* monoclinic ZrO2 (space group P21/c): PBEsol (remark: doubtful: it includes the strain energy of another functional's geometry) ΔH_f -3.54 eV/atom [measured: formation enthalpy -258.1 kcal/mol (monoclinic)]
* rhombohedral Mg2AsCl (space group R3m, rhombohedral): HSE06 theoretical minimum vertical band gap 0.654 eV
* HgZnSeTe (space group R3m): PBEsol lowest optical-branch frequency at the BZ center (negative for an imaginary mode) 29.51 1/cm
* cubic KF (potassium fluoride) (space group Fm-3m, cubic), (001) surface plane, thickness t = 8.1 Å: PBEsol theoretical band gap E_g 5.24 eV [measured: bulk KF (rock salt, Fm-3m): band gap 10.8 eV (mostly low-temperature values)]
* rhombohedral Li2SbNbO6 (space group R3, rhombohedral): PBEsol cell parameter a 5.137 Å, unit-cell edge length c 13.69 Å
* rhombohedral ZnPtAs2(11-20) surface (space group R3m, rhombohedral), thickness t = 4.0 Å: PBEsol surface energy 0.38 J/m²
* Cd2AsPSe6, 2D sheet: PBEsol (remark: doubtful) electron affinity 4.61 eV
* triclinic MgCd2ZnTe3S (space group P1, triclinic): PET-OMat-S (machine-learned potential) ΔH_f -0.63 eV/atom
* monoclinic CdTiCl6 (space group C2, monoclinic): PET-MAD-S 1.6+D3(BJ) (machine-learned potential) cell volume per atom 25.0 Å³ per atom
* trigonal CdSiNSb(11-20) surface (space group P3m1, trigonal), thickness t = 7.8 Å: LDA IP 5.05 eV
* epsilon-Au3In: PBE density of states within about 0.2 eV of the Fermi energy 0.299 states/eV per atom
* monoclinic CaMgH4(100) surface (space group P21/m, monoclinic), thickness t = 17.3 Å: LDA surface energy 1.12 J/m²